Simulation summary

* BaCuSi3Y [Fmmm]: r²SCAN ε″ (interband, 0.5 eV) 21, ε″ (interband, 0.75 eV) 12, ε″ (interband, 1 eV) 9.4, ε″ (interband, 1.25 eV) 16, ε″ (interband, 1.5 eV) 17, ε″ (interband, 2 eV) 15
* TiCoP [Pnma]: r²SCAN ε″ (interband, 0.5 eV) 37, ε″ (interband, 0.75 eV) 25, ε″ (interband, 1 eV) 37, ε″ (interband, 1.25 eV) 41, ε″ (interband, 1.5 eV) 35, ε″ (interband, 2 eV) 24
* La2RuAg [Fm-3m]: r²SCAN ε″ (interband, 0.5 eV) 19, ε″ (interband, 0.75 eV) 29, ε″ (interband, 1 eV) 48, ε″ (interband, 1.25 eV) 24, ε″ (interband, 1.5 eV) 21, ε″ (interband, 2 eV) 21
* Er3Ga8Rh3 [Immm]: r²SCAN ε″ (interband, 0.5 eV) 56, ε″ (interband, 0.75 eV) 44, ε″ (interband, 1 eV) 36, ε″ (interband, 1.25 eV) 26, ε″ (interband, 1.5 eV) 21, ε″ (interband, 2 eV) 22
* Au3Bi [Pmmn]: r²SCAN ε″ (interband, 3 eV) 14, ε″ (interband, 5 eV) 5.5
* ScNbCoRu [F-43m]: r²SCAN ε″ (interband, 3 eV) 23, ε″ (interband, 5 eV) 15
* Ir5MoV4 [P4/mmm]: r²SCAN ε″ (interband, 3 eV) 28, ε″ (interband, 5 eV) 12
* SnSbSe4 [P2/m]: r2SCAN+rVV10 ε″ (interband, 3 eV) 8.7, ε″ (interband, 5 eV) 13
* Al4Au4Pd3 [Immm]: r²SCAN ε″ (interband, 0.5 eV) 63, ε″ (interband, 0.75 eV) 47, ε″ (interband, 1 eV) 38, ε″ (interband, 1.25 eV) 29, ε″ (interband, 1.5 eV) 20, ε″ (interband, 2 eV) 18
* CuGeLa2N [P2_1/m]: r²SCAN ε″ (interband, 0.5 eV) 14, ε″ (interband, 0.75 eV) 14, ε″ (interband, 1 eV) 17, ε″ (interband, 1.25 eV) 14, ε″ (interband, 1.5 eV) 11, ε″ (interband, 2 eV) 10
* Pd5PtTi2 [Pbam]: r²SCAN ε″ (interband, 3 eV) 32, ε″ (interband, 5 eV) 6.2
* Sr2AgSi2 [C2/m]: r²SCAN ε″ (interband, 0.5 eV) 11, ε″ (interband, 0.75 eV) 6.8, ε″ (interband, 1 eV) 15, ε″ (interband, 1.25 eV) 13, ε″ (interband, 1.5 eV) 12, ε″ (interband, 2 eV) 10